Computed values

ordered Sn0.25Si0.75O2 in No. 71, neutral missing Si atom (6-fold site), 36-atom supercell by HSE06 => calculated maximum gap around the Fermi energy 3.222 eV, calculated electronic gap between occupied and empty levels 0.000 eV, total magnetic moment per cell 4 μ_B, maximum local spin moment 0.576 μ_B
ordered Si0.875Ge0.125 in No. 8, neutral missing Si atom (site 5 of 7), 32-atom supercell by HSE06@PBE (remark: doubtful: the cell, or its vacuum, may be too small for this result) => calculated maximum gap around the Fermi energy 0.566 eV, calculated electronic gap between occupied and empty levels 0.566 eV
disilicon dinitride oxide in No. 36, neutral missing O atom, 30-atom supercell by PBEsol => calculated maximum gap around the Fermi energy 4.314 eV, calculated electronic gap between occupied and empty levels 4.314 eV
GeAsSe, neutral As vacancy in a sheet, 24-atom cell by PBEsol => calculated maximum gap around the Fermi energy 0.786 eV, calculated electronic gap between occupied and empty levels 0.000 eV